DFT results

compound; symmetry; theory; compression modulus [GPa]
monoclinic sodium tin selenide NaSn3Se6; C2/m, no. 12; DFT-r2SCAN; 24
AgMgGaTe3; C2221; DFT-r2SCAN; 42
LiNi2Cu3; R-3m; DFT-r2SCAN; 143
orthorhombic Cl2 F1 Tm1; Immm, no. 71; r²SCAN+rVV10; 30
hexagonal zirconium antimonide Zr5Sb4; P63/mcm, no. 193; DFT-PBEsol; 119
tetragonal thallium gallium telluride; I4/mcm, no. 140; DFT-r2SCAN; 25
Mg2VO3; P-3m1; r²SCAN+U; 172
orthorhombic potassium lithium arsenide KLi2As; Pmmn, no. 59; r²SCAN+rVV10; 23
orthorhombic Ga1 La1 O1 S2; Pbcm, no. 57; r²SCAN+rVV10; 89
cubic NbRu2Be intermetallic; Fm-3m, no. 225; DFT-r2SCAN; 241
tetragonal vanadium rhodium zinc boride VRh18Zn10B8; P4/mbm, no. 127; DFT-r2SCAN; 219
orthorhombic lutetium molybdate; -; DFT-r2SCAN; 31